Simulation summary

MoSe₂(0001) [P6₃/mmc] covered by Hf₃AlN(001) [Cmcm]; r2SCAN+rVV10; closest atomic contact across the interface: 2.66 Å; potential step due to the interface dipole: -1.09 eV